Computed values

Compound; Symmetry; Method; Remark; Mixing energy relative to NaBC and LiBC in the P-6m2 structure [meV atom⁻¹]
Na3LiB4C4; P-6m2, No. 187; HSEsol; doubtful: the cell and its end members may not have kept one structure; 25.07